DFT results

We ran PBE+D3(BJ) on the (11-20) surface of Cd2PCl (P3m1) (thickness t = 4.3 Å) (remark: doubtful: it includes the strain energy of another functional's geometry) and found that its surface energy γ is 0.29 J m⁻².
We ran PBE on Sc5InN6 (C2/m) and found that its min. internuclear distance is 2.201 Å.
We ran rev-vdW-DF2 on a substitutional manganese impurity at the lithium site in anhydrous lithium hydroxide (LiOH) (P4/nmm) (1/16 substitution) and found that its substitution energy is 4.04 eV.
When neutral antimony on the indium site in zinc-blende indium monoantimonide (32-atom supercell, In-rich conditions) is calculated with PBE, the formation energy is 1.48 eV.
We ran rev-vdW-DF2 on a neutral palladium self-interstitial in PdTaNbS6 (Cm) (27-atom cell, μi = μi(pure element)) (remark: doubtful: it includes the strain energy of another functional's geometry) and found that its formation energy is 0.30 eV.
We ran PBEsol on P substituting for Ge in Si2CGe (P3m1) (11.1% P) and found that its lattice parameter a is 3.417 Å, its lattice parameter c is 5.922 Å, its average bond length at the dopant site (4 nearest neighbors) is 2.247 Å and its volumetric strain based on volume per atom is -0.796 %.
When the (110) surface of RhAl3 (P4/mmm) (6.1 Å film) is calculated with PBE, the surface energy γ is 1.46 J m⁻².
We ran PBEsol on the (10-10) surface of Ag2In3 (P-3m1) (thickness t = 12.2 Å) and found that its surface energy γ is 0.75 J m⁻².
When TiMoN2 (P-3m1) is calculated with revPBE (remark: doubtful), the electronic DOS in a window of about ±0.2 eV centered on the Fermi energy is 0.271 states/eV per atom and the average Fermi velocity is 3.472 10⁵ m/s.
We ran RPBE on the (100) surface of CoAuGeSi (Pmn21) (3.6 Å film) and found that its calculated bandgap energy is 0.00 eV.
When a neutral nitrogen vacancy in Zr4Al2CN (P-3m1) (32-atom supercell) is calculated with PBEsol, the mean outward relaxation of the nearest neighbours around the defect is 0.061 Å and the displacement d_max of the most displaced host atom is 0.062 Å.
When ordered Cd0.5Hg0.5S (P3m1) is calculated with rev-vdW-DF2, the average volume per atom is 26.4 Å³/atom.